Simulation summary

anosovite-type tritantalum pentanitride, tin at the tantalum position, on the 8f position with (x, y, z) = (0, 0.13, 0.56) / r²SCAN with HSE06 band edges / (3+/1−) thermodynamic transition level above the valence band edge 0.43 eV / (3+/1−) thermodynamic transition level below the conduction band edge 1.80 eV
chalcopyrite GaAlAs2 (I-42d), C on As's site / r²SCAN with HSE06 band edges / (0/1−) thermodynamic transition level above the valence band edge 0.05 eV / (0/1−) thermodynamic transition level below the conduction band edge 2.03 eV
perchloronaphthalene (P2₁/c, monoclinic), chlorine vacancy defect, 4e site (0.25, 0.57, 0.26) / DFT-HSE06 / (0/1−) thermodynamic transition level above the valence band edge 2.33 eV / (0/1−) thermodynamic transition level below the conduction band edge 0.58 eV
4H-carborundum (P6₃mc, hexagonal), complex of a carbon antisite on the silicon site and interstitial oxygen / DFT-HSE06 (remark: C_Si–O_i(+1) can rearrange into a lower defect; C_Si–O_i can rearrange into a lower defect) / (1+/0) thermodynamic transition level above the valence band edge 1.02 eV / (1+/0) thermodynamic transition level below the conduction band edge 2.12 eV
Zn₃MgSe₄ (I-42m, tetragonal), aluminum at the magnesium position / DFT-HSE06 / (1+/0) thermodynamic transition level above the valence band edge 2.65 eV / (1+/0) thermodynamic transition level below the conduction band edge 0.03 eV
InAl3Sb4 (P-43m), Sb vacancy / DFT-HSE06 (remark: further charges may be stable) / (3+/1+) thermodynamic transition level above the valence band edge 0.05 eV / (3+/1+) thermodynamic transition level below the conduction band edge 1.45 eV / (1+/1−) thermodynamic transition level above the valence band edge 0.76 eV / (1+/1−) thermodynamic transition level below the conduction band edge 0.75 eV / (1−/3−) thermodynamic transition level above the valence band edge 1.48 eV / (1−/3−) thermodynamic transition level below the conduction band edge 0.02 eV
MgMoTeO6 (P21212), Mo on Te's site / r²SCAN+rVV10 with HSE06 band edges (remark: further charges may be stable) / (2+/1+) thermodynamic transition level above the valence band edge 1.81 eV / (2+/1+) thermodynamic transition level below the conduction band edge 2.38 eV / (1+/0) thermodynamic transition level above the valence band edge 2.57 eV / (1+/0) thermodynamic transition level below the conduction band edge 1.62 eV / (0/1−) thermodynamic transition level above the valence band edge 3.32 eV / (0/1−) thermodynamic transition level below the conduction band edge 0.87 eV
GaInO₃ (R-3, rhombohedral), interstitial hydrogen / DFT-HSE06 / (1+/0) thermodynamic transition level above the valence band edge 3.40 eV / (1+/0) thermodynamic transition level below the conduction band edge 0.02 eV
columbite-type magnesium metavanadate (Pbcn, orthorhombic), native vanadium interstitial / r²SCAN with HSE06 band edges (remark: further charges may be stable) / (1+/0) thermodynamic transition level above the valence band edge 2.52 eV / (1+/0) thermodynamic transition level below the conduction band edge 1.04 eV
ZnCdMg₂O₄ (I-42m, tetragonal), aluminum at the zinc position / r²SCAN with HSE06 band edges (remark: further charges may be stable) / (1+/0) thermodynamic transition level above the valence band edge 2.92 eV / (1+/0) thermodynamic transition level below the conduction band edge 0.07 eV
molybdenite (moly disulfide) (P6₃/mmc, hexagonal), complex of phosphorus at the sulfur position and a molybdenum vacancy defect / DFT-r2SCAN (remark: P_S–v_Mo(+1) can rearrange into a lower defect; P_S–v_Mo(0) can rearrange into a lower defect; P_S–v_Mo can rearrange into a lower defect; at or just beyond a band edge in HSE06) / (1+/0) thermodynamic transition level above the valence band edge -0.23 eV
AlIn₂As₃ (I-4m2, tetragonal), silicon at the aluminum position / DFT-HSE06 / (1+/0) thermodynamic transition level above the valence band edge 1.12 eV / (1+/0) thermodynamic transition level below the conduction band edge 0.00 eV
Cd₇HgTe₈ (F-43m, cubic), lithium at the cadmium position, 24g site at (0.0, 0.25, 0.25) / r²SCAN+rVV10 with HSE06 band edges / (0/1−) thermodynamic transition level above the valence band edge 0.06 eV / (0/1−) thermodynamic transition level below the conduction band edge 1.22 eV
Er₃NdS₆ (P2₁/m, monoclinic), nitrogen at the sulfur position, 2e site (0.39, 0.25, 0.56) / r²SCAN with HSE06 band edges (remark: further charges may be stable; 4f levels left out) / (0/1−) thermodynamic transition level above the valence band edge 0.21 eV / (0/1−) thermodynamic transition level below the conduction band edge 1.59 eV
ULi₄O₅ (I4/m, tetragonal), chlorine at the oxygen position, Wyck. 8h, x/a = 0.09, y/b = 0.71, z/c = 0 / DFT-HSE06 / (1+/0) thermodynamic transition level above the valence band edge 2.49 eV / (1+/0) thermodynamic transition level below the conduction band edge 1.55 eV
LiNbO3-type zinc metatitanate, native titanium interstitial / DD-RSH-CAM / (4+/3+) thermodynamic transition level above the valence band edge 3.40 eV / (4+/3+) thermodynamic transition level below the conduction band edge 2.28 eV / (3+/2+) thermodynamic transition level above the valence band edge 4.07 eV / (3+/2+) thermodynamic transition level below the conduction band edge 1.61 eV
Cu2MgSiTeSe3 (Cm), Al on Si's site / r²SCAN with HSE06 band edges / (0/1−) thermodynamic transition level above the valence band edge 0.08 eV / (0/1−) thermodynamic transition level below the conduction band edge 1.70 eV
zinc-blende ZnS (F-43m), Al on Zn's site next to Al on Zn's site / DFT-r2SCAN / (2+/0) thermodynamic transition level above the valence band edge 2.52 eV
calcite-type scandium orthoborate, zirconium at the scandium position / DFT-HSE06 / (1+/0) thermodynamic transition level above the valence band edge 5.35 eV / (1+/0) thermodynamic transition level below the conduction band edge 0.95 eV
cristobalite-type boron arsenate, interstitial hydrogen / DD-RSH-CAM / (1+/1−) thermodynamic transition level above the valence band edge 6.26 eV / (1+/1−) thermodynamic transition level below the conduction band edge 3.28 eV
TiZr₃O₈ (I-42m, tetragonal), interstitial hydrogen / r²SCAN with HSE06 band edges / (1+/1−) thermodynamic transition level above the valence band edge 4.00 eV / (1+/1−) thermodynamic transition level below the conduction band edge 1.13 eV
SnBaS₃ (Pnma, orthorhombic), barium antisite on the tin site / r²SCAN+rVV10 with HSE06 band edges (remark: further charges may be stable) / (1−/2−) thermodynamic transition level above the valence band edge 1.00 eV / (1−/2−) thermodynamic transition level below the conduction band edge 0.68 eV
Bi₃SbO₇ (P-1, triclinic), nitrogen at the oxygen position, 2i Wyckoff site with reduced coordinates (0.09, 0.93, 0.27) / r²SCAN with HSE06 band edges / (1+/0) thermodynamic transition level above the valence band edge 0.75 eV / (1+/0) thermodynamic transition level below the conduction band edge 2.78 eV / (0/1−) thermodynamic transition level above the valence band edge 0.91 eV / (0/1−) thermodynamic transition level below the conduction band edge 2.62 eV
BaSr3O4 (Cmmm), La on Sr's site, site 2b at 0.5 0 0 / DD-RSH-CAM / (1+/0) thermodynamic transition level above the valence band edge 5.63 eV / (1+/0) thermodynamic transition level below the conduction band edge 0.01 eV